crystal	system	method	isotropic ¹⁷O hyperfine coupling a [MHz]	axial ¹⁷O hyperfine coupling b (A∥ = a + 2b) [MHz]	quadrupole coupling eQVzz/h of ¹⁷O [MHz]	field-gradient asymmetry η	net spin on the atom (in its Voronoi cell) [electrons]	net s spin on the atom (in its PAW sphere) [electrons]
baddeleyite-type HfO<sub>2</sub>	C-La pair (CO–LaHf), charge 0, spin 1/2, on the O site with 4 Hf at a mean 2.20 Å, about C1 symmetry, nucleus: O with 3 Hf at 2.02 to 2.14 Å, 4.49 Å from the atom with the most spin	hybrid DFT (HSE06)	-11.6	-2.50	-1.03	0.58	0.015	0.001